| compound | symmetry | theory | result |
|---|---|---|---|
| cubic Lu2CuAu | Fm-3m | hybrid DFT (HSE06) | atomic volume 21.0 A^3/atom |
| SrLa2ZrO6 | R3 | SevenNet-l3i5 (machine-learned potential) | C44 41.93 GPa; Voigt-Reuss-Hill Poisson ratio ν_VRH 0.312; longitudinal acoustic velocity (polycrystalline average) 5.351 km/s; shear sound speed (polycrystalline) 2.798 km/s; Debye temperature Θ_D from the average sound velocity 366.4 K |